DFT results

crystal, symmetry, case, method, remark, result
trigonal Ni4AsTe7, No. 156, "(0001) surface, slab: large", r2SCAN, -, ΔE_H* (r2SCAN) 0.27 eV; r2SCAN E_ad(CO) -0.04 eV; difference in adsorption energy (H minus CO) at the r2SCAN level 0.31 eV
hexagonal OsBr3, No. 193, "(10-10) surface, slab: large", r2SCAN, -, ΔE_H* (r2SCAN) 0.70 eV; r2SCAN E_ad(CO) -0.05 eV; difference in adsorption energy (H minus CO) at the r2SCAN level 0.76 eV
trigonal Li5Au4, No. 164, "(0001) surface, slab: large", r2SCAN, relaxed again to a volume 8% larger than its try's, ΔE_H* (r2SCAN) -0.06 eV; ΔE_S* (r2SCAN) -1.67 eV; r²SCAN adsorption energy difference ΔE_H* − ΔE_S* 1.61 eV
Ni6CdZnB4, P6422, (10-10) surface, r2SCAN, -, ΔE_H* (r2SCAN) -0.88 eV; r2SCAN E_ad(CH3) -0.36 eV; difference in adsorption energy (H minus CH3) at the r2SCAN level -0.52 eV
tetragonal Au7Hg, No. 139, "(114) surface, slab: large", r2SCAN, -, ΔE_H* (r2SCAN) 0.12 eV; ΔE_O* (r2SCAN) 1.99 eV; r²SCAN adsorption energy difference ΔE_H* − ΔE_O* -1.87 eV
Pt2GaSi, Pmn21, (101) surface, r2SCAN, -, ΔE_H* (r2SCAN) -0.75 eV; r2SCAN E_ad(CO) -0.86 eV; difference in adsorption energy (H minus CO) at the r2SCAN level 0.12 eV
rhombohedral Sc3TiTa4C8, No. 166, "(01-12) surface, slab: large", r2SCAN, -, ΔE_H* (r2SCAN) -0.64 eV
orthorhombic Pt3B, No. 17, "(010) surface, slab: large", r2SCAN, -, ΔE_H* (r2SCAN) -0.37 eV; ΔE_S* (r2SCAN) -1.01 eV; r²SCAN adsorption energy difference ΔE_H* − ΔE_S* 0.63 eV
Zr8C5O4, Immm, (001) surface, r2SCAN, -, ΔE_H* (r2SCAN) -0.13 eV
tetragonal Zr3Ge, No. 86, (110) surface, r2SCAN, -, ΔE_H* (r2SCAN) -0.99 eV
hexagonal Ni18ZnGa11Al6, No. 189, (0001) surface, r2SCAN, -, ΔE_H* (r2SCAN) -0.87 eV; ΔE_Cl* (r2SCAN) -1.52 eV; r²SCAN adsorption energy difference ΔE_H* − ΔE_Cl* 0.64 eV
monoclinic Ni7Pt2B8, No. 12, "(001) surface, slab: large", r2SCAN, -, ΔE_H* (r2SCAN) -0.40 eV; ΔE_S* (r2SCAN) -1.26 eV; r²SCAN adsorption energy difference ΔE_H* − ΔE_S* 0.85 eV
orthorhombic NaIrO3, No. 63, "(010) surface, slab: large", r2SCAN, -, ΔE_H* (r2SCAN) -1.09 eV
monoclinic Ir10Cu2Au16Be12Cd2Al3, No. 8, (010) surface, r2SCAN, -, ΔE_H* (r2SCAN) -0.03 eV; ΔE_O* (r2SCAN) 1.23 eV; r²SCAN adsorption energy difference ΔE_H* − ΔE_O* -1.27 eV
orthorhombic Zr8Ge3Si12P, No. 25, "(001) surface, slab: large", r2SCAN, -, ΔE_H* (r2SCAN) -0.66 eV; ΔE_S* (r2SCAN) -1.41 eV; r²SCAN adsorption energy difference ΔE_H* − ΔE_S* 0.75 eV
monoclinic TlV8Se14S2, No. 10, (001) surface, r2SCAN, -, ΔE_H* (r2SCAN) -0.18 eV; r2SCAN E_ad(OH) 0.96 eV; difference in adsorption energy (H minus OH) at the r2SCAN level -1.14 eV
LiPrCo26Ni14Al4B12, R3m, (0001) surface, r2SCAN, -, ΔE_H* (r2SCAN) -0.63 eV
trigonal Mo3GaSi5, No. 154, (0001) surface, r2SCAN, -, ΔE_H* (r2SCAN) -0.19 eV
Pd6B, R-3, (0001) surface, r2SCAN, -, ΔE_H* (r2SCAN) -0.50 eV; ΔE_O* (r2SCAN) 1.38 eV; r²SCAN adsorption energy difference ΔE_H* − ΔE_O* -1.88 eV
tetragonal CsPt4Si4, No. 87, "(110) surface, slab: large", r2SCAN, -, ΔE_H* (r2SCAN) -0.89 eV; r2SCAN E_ad(CO) -1.59 eV; difference in adsorption energy (H minus CO) at the r2SCAN level 0.70 eV
orthorhombic SrCu4Al, No. 65, "(110) surface, slab: large", r2SCAN, -, ΔE_H* (r2SCAN) -0.77 eV
hexagonal HgMo3Te3, No. 176, (11-20) surface, r2SCAN, -, ΔE_H* (r2SCAN) 0.23 eV
monoclinic V5Te4, No. 12, "(20-1) surface, slab: large", r2SCAN, -, ΔE_H* (r2SCAN) 0.60 eV
monoclinic Ni5Ge2Si3, No. 14, "(100) surface, slab: large", r2SCAN, -, ΔE_H* (r2SCAN) -0.24 eV; ΔE_O* (r2SCAN) 0.57 eV; r²SCAN adsorption energy difference ΔE_H* − ΔE_O* -0.81 eV
Ti2AlGeSi2, Amm2, "(001) surface, slab: large", r2SCAN, -, ΔE_H* (r2SCAN) -0.19 eV
Ir9O, P21/m, "(001) surface, slab: large", r2SCAN, -, ΔE_H* (r2SCAN) -0.36 eV; r2SCAN E_ad(CH3) 0.40 eV; difference in adsorption energy (H minus CH3) at the r2SCAN level -0.76 eV
tetragonal Pd2AuIn, No. 123, "(111) surface, slab: large", r2SCAN, -, ΔE_H* (r2SCAN) -0.44 eV; ΔE_S* (r2SCAN) -0.83 eV; r²SCAN adsorption energy difference ΔE_H* − ΔE_S* 0.39 eV
monoclinic MnAu5In, No. 8, "(112) surface, slab: large", r2SCAN, -, ΔE_H* (r2SCAN) 0.16 eV; r2SCAN E_ad(CO) -0.54 eV; difference in adsorption energy (H minus CO) at the r2SCAN level 0.70 eV
V5Ge3, P63/mcm, "(0001) surface, slab: large", r2SCAN, -, ΔE_H* (r2SCAN) -1.00 eV; ΔE_N* (r2SCAN) -2.23 eV; r²SCAN adsorption energy difference ΔE_H* − ΔE_N* 1.23 eV
tetragonal FeGaAl, No. 107, "(001) surface, slab: large", r2SCAN, -, ΔE_H* (r2SCAN) -0.45 eV; ΔE_N* (r2SCAN) -1.10 eV; r²SCAN adsorption energy difference ΔE_H* − ΔE_N* 0.65 eV
monoclinic Ni3Ge2Si, No. 14, "(100) surface, slab: large", r2SCAN, -, ΔE_H* (r2SCAN) -0.19 eV; ΔE_O* (r2SCAN) 0.70 eV; r²SCAN adsorption energy difference ΔE_H* − ΔE_O* -0.89 eV
tetragonal La5Sb2Te2, No. 139, "(001) surface, slab: large", r2SCAN, -, ΔE_H* (r2SCAN) 0.04 eV; r2SCAN E_ad(CO) -0.66 eV; difference in adsorption energy (H minus CO) at the r2SCAN level 0.70 eV